Computed values

β-N$_{4}$Si$_{3}$, $\mathrm{N_{i}}$ center, defect charge +1, C1 point symmetry by PBEsol at r2SCAN's lattice (remark: the structure may be metastable in r2SCAN) → N–N bond length at the defect 1.268 Å
monoclinic HfO2 [P21/c], interstitial N next to interstitial N, charge +2, at a 3-fold site of O, C1 symmetry by PBEsol at r2SCAN's lattice → N–N bond length at the defect 1.227 Å
wurtzite GaN [P63mc], Ge on Ga's site next to interstitial N, charge 0, Cs symmetry by RPBE at r2SCAN's lattice → N–N bond length at the defect 1.431 Å